Computed values

Crystal & System & Method & Result \\
\hline
gaseous VEtCl3⁺ & singlet, cation of: trichloro(ethyl)vanadium & ωB97X-D3(BJ) & distance between the central V atom and a coordinating C atom 1.949 Å; distance between the central V atom and a coordinating Cl atom 2.059 Å; minimum C-V-Cl angle 105 deg; largest C–V–Cl bond angle 106 deg; minimum Cl-V-Cl angle 113 deg; widest angle at vanadium between two V–Cl bonds 114 deg \\
gaseous V(iPr)Cl3 & name: trichloro(isopropyl)vanadium & ωB97X-D3(BJ) & distance between the central V atom and a coordinating C atom 1.963 Å; shortest V–Cl bond length (central atom to ligand) 2.138 Å; longest center-to-ligand V–Cl distance 2.154 Å; minimum C-V-Cl angle 99 deg; largest C–V–Cl bond angle 107 deg; minimum Cl-V-Cl angle 110 deg \\